crystal; space group; functional; energy of mixing from Cs4AuBr3 and Rb4AuBr3 in the Cmmm structure [meV/atom]
Cs2Rb2AuBr3; Cmmm; BEEF-vdW; 9.662